Calculations on NiIn4Cu2 (I4/mmm) with SevenNet-0 (machine-learned potential) yield a lowest optical phonon at the zone centre (negative if imaginary) of -53.01 cm⁻¹. Calculations on AlLaZnIn2 (I4mm) with r²SCAN yield an energy of formation of -0.47 eV per atom. With PET-OMat-S (machine-learned potential), we obtain for Mg$_3$Sc$_4$Ta (No. 123) a shear modulus (Hill average) of 24.02 GPa, a Young's modulus (Hill average) of 62.73 GPa, an elastic constant C11 of 102.2 GPa, an elastic constant C12 of 8.87 GPa, an elastic constant C13 of 48.03 GPa and an elastic constant C33 of 71.59 GPa. With MACE-MPA-0 (machine-learned potential), we obtain for Pb4Zr3O10 (I4/mmm) (on the lattice of Ba4Zr3O10) (remark: without LO-TO splitting) a top optical phonon of 641 cm⁻¹.